Calculated properties

formula & space group & system & functional & remark & result \\
\hline
InAl2NAs2 & P3m1 & -3% biaxial strain in the (0001) plane & DFT (r2SCAN) & - & E$_{strained}$ − E$_{unstrained}$ 22.66 meV per atom; ⟨σ$_{∥}$⟩ (tension positive) -6.212 GPa \\
AlB$_{4}$N$_{5}$ & R3m & -0.5% (0001) biaxial strain & DFT (r2SCAN) & - & E$_{strained}$ − E$_{unstrained}$ 1.032 meV per atom; ⟨σ$_{∥}$⟩ (tension positive) -4.242 GPa \\
ordered Mg$_{0.5}$Zn$_{0.5}$O & R3m & +2.4% (10$\bar{1}$0) biaxial strain & MS-B86bl & - & E$_{strained}$ − E$_{unstrained}$ 8.800 meV per atom; ⟨σ$_{∥}$⟩ (tension positive) 4.343 GPa \\
Li$_{2}$O & Pnma & uniaxial strain ε = +1% along [010] & DFT (PBEsol) & - & E$_{strained}$ − E$_{unstrained}$ 0.356 meV per atom; axial stress under uniaxial loading (tensile positive) 1.488 GPa \\
GeINaO$_{6}$ & P312 & -2% (0001) biaxial strain & PET-OMat-S (machine-learned potential) & - & E$_{strained}$ − E$_{unstrained}$ 10.00 meV per atom; ⟨σ$_{∥}$⟩ (tension positive) -6.212 GPa \\
CdZnTe2 & Pmc21 & +3% shear strain between [100] and [001] & Stillinger-Weber (force field) & - & E$_{strained}$ − E$_{unstrained}$ 1.574 meV per atom; shear stress 0.548 GPa \\
rhombohedral graphite (C) & - & -2.4% (0001) biaxial strain & DFT-LDA & - & E$_{strained}$ − E$_{unstrained}$ 43.38 meV per atom; ⟨σ$_{∥}$⟩ (tension positive) -35.40 GPa \\
CsIn$_{2}$KO$_{2}$ & Cm & [001], [010] shear strain component = +2.4% & DFT (r2SCAN) & - & E$_{strained}$ − E$_{unstrained}$ 0.811 meV per atom; shear stress 0.418 GPa \\
CrCuTe$_{4}$ & P2/m & (100) plane strained biaxially by +3%, remaining dimensions unchanged & MACE-MPA-0 (machine-learned potential) & - & E$_{strained}$ − E$_{unstrained}$ 11.15 meV per atom; ⟨σ$_{∥}$⟩ (tension positive) 2.095 GPa \\
CO$_{3}$Sr & R3m & +1.5% strain along [0001], no Poisson relaxation & DFT (PBEsol) & - & E$_{strained}$ − E$_{unstrained}$ 0.296 meV per atom; axial stress under uniaxial loading (tensile positive) 0.785 GPa \\
ordered Mg$_{0.75}$Zn$_{0.25}$O & R$\bar{3}$m & -1.5% strain along [0001], no Poisson relaxation & PET-OMat-S (machine-learned potential) & - & E$_{strained}$ − E$_{unstrained}$ 2.231 meV per atom; axial stress under uniaxial loading (tensile positive) -4.898 GPa \\
CaMg2Ag2 & I4/mmm & +2% biaxial strain in the (100) plane, other dimensions held & PET-OMat-S (machine-learned potential) & - & E$_{strained}$ − E$_{unstrained}$ 5.191 meV per atom; ⟨σ$_{∥}$⟩ (tension positive) 1.661 GPa \\
C$_{4}$HfSiZr$_{2}$ & P3m1 & -1.5% (11$\bar{2}$0) biaxial strain & DFT (r2SCAN) & - & E$_{strained}$ − E$_{unstrained}$ 5.325 meV per atom; ⟨σ$_{∥}$⟩ (tension positive) -3.722 GPa \\
Cu & Fm$\bar{3}$m & [001], [110] shear strain component = +5.4% & DFT (PBEsol) & doubtful & E$_{strained}$ − E$_{unstrained}$ 9.548 meV per atom \\
Mg$_{2}$STe$_{4}$Zn$_{3}$ & R3m & +0.5% (11$\bar{2}$0) biaxial strain & MACE-MPA-0+D3(BJ) (machine-learned potential) & - & E$_{strained}$ − E$_{unstrained}$ 0.368 meV per atom; ⟨σ$_{∥}$⟩ (tension positive) 0.417 GPa \\
Al2NP & Pmc21 & -1% biaxial strain in the (010) plane & PET-OMat-S (machine-learned potential) & - & E$_{strained}$ − E$_{unstrained}$ 2.019 meV per atom; ⟨σ$_{∥}$⟩ (tension positive) -2.144 GPa \\
2H-SZn & - & [0001], [1$\bar{1}$00] shear strain component = +2.25% & Stillinger-Weber (force field) & - & E$_{strained}$ − E$_{unstrained}$ 0.647 meV per atom; shear stress 0.473 GPa \\
GeLa$_{2}$MoO$_{8}$ & I$\bar{4}$ & (001) plane strained biaxially by +2.4%, remaining dimensions unchanged & r2SCAN+SOC & - & E$_{strained}$ − E$_{unstrained}$ 14.69 meV per atom; ⟨σ$_{∥}$⟩ (tension positive) 6.754 GPa \\
PbTe & P63/mmc & +0.8% uniaxial strain along [11-20] & MS2 & - & E$_{strained}$ − E$_{unstrained}$ 0.213 meV per atom; axial stress under uniaxial loading (tensile positive) 0.266 GPa \\
CdBeSSe & Pmn21 & +1.6% biaxial strain in the (001) plane & SevenNet-0 (machine-learned potential) & - & E$_{strained}$ − E$_{unstrained}$ 3.639 meV per atom; ⟨σ$_{∥}$⟩ (tension positive) 1.665 GPa \\
PbSnSe2 & P4/mmm & +1.6% biaxial strain in the (001) plane & PET-OMAD-S (machine-learned potential) & - & E$_{strained}$ − E$_{unstrained}$ 5.484 meV per atom; ⟨σ$_{∥}$⟩ (tension positive) 1.940 GPa \\
Cd$_{2}$HgSSe$_{3}$Zn & Pmm2 & -1.2% (001) biaxial strain & DFT-LDA & - & E$_{strained}$ − E$_{unstrained}$ 1.282 meV per atom; ⟨σ$_{∥}$⟩ (tension positive) -0.670 GPa \\
Al2O3 & Cmc21 & +3% biaxial strain in the (001) plane & DFT (PBEsol) & - & E$_{strained}$ − E$_{unstrained}$ 16.96 meV per atom; ⟨σ$_{∥}$⟩ (tension positive) 6.968 GPa \\
H$_{6}$LaNaRu & F$\bar{4}$3m & [001], [110] shear strain component = +2.25% & DFT (PBEsol) & - & E$_{strained}$ − E$_{unstrained}$ 0.564 meV per atom; shear stress 0.767 GPa \\
TiRh2Al3 & P4/mmm & -0.75% biaxial strain in the (001) plane & PET-OMat-S (machine-learned potential) & - & E$_{strained}$ − E$_{unstrained}$ 1.176 meV per atom; ⟨σ$_{∥}$⟩ (tension positive) -1.747 GPa \\
Al$_{3}$GaN$_{2}$P$_{2}$ & Pm & uniaxial strain ε = +3% along [001] & MACE-MPA-0 (machine-learned potential) & - & E$_{strained}$ − E$_{unstrained}$ 5.596 meV per atom; axial stress under uniaxial loading (tensile positive) 3.973 GPa \\
Co$_{3}$HfIn$_{3}$Zn$_{3}$Zr$_{2}$ & Imm2 & +1% (001) biaxial strain & PET-MAD-S 1.6 (machine-learned potential) & - & E$_{strained}$ − E$_{unstrained}$ 1.450 meV per atom; ⟨σ$_{∥}$⟩ (tension positive) 1.445 GPa \\
Li$_{5}$PS & P4/mmm & +1.6% strain along [001], no Poisson relaxation & rev-vdW-DF2 & - & E$_{strained}$ − E$_{unstrained}$ 0.796 meV per atom; axial stress under uniaxial loading (tensile positive) 1.117 GPa \\
Cd4S3Se & I4/mmm & +2% uniaxial strain along [100], other dimensions held & DFT (r2SCAN) & - & E$_{strained}$ − E$_{unstrained}$ 3.180 meV per atom; axial stress under uniaxial loading (tensile positive) 2.328 GPa \\
L12 Co$_{3}$Ti & Pm$\bar{3}$m & -1.2% (111) biaxial strain & MEAM (force field) & - & E$_{strained}$ − E$_{unstrained}$ 4.066 meV per atom; ⟨σ$_{∥}$⟩ (tension positive) -4.749 GPa \\
ordered Sn$_{0.6}$Si$_{0.3}$Ge$_{0.1}$ & R3m & uniaxial strain ε = -1% along [11$\bar{2}$0] & hybrid DFT (HSE06) & - & E$_{strained}$ − E$_{unstrained}$ 0.998 meV per atom; axial stress under uniaxial loading (tensile positive) -1.080 GPa \\
ordered Mg$_{0.4}$Zn$_{0.6}$S & R3m & [1$\bar{1}$00], [11$\bar{2}$0] shear strain component = +1.12% & r2SCAN+D3(BJ) & - & E$_{strained}$ − E$_{unstrained}$ 0.226 meV per atom; shear stress 0.317 GPa \\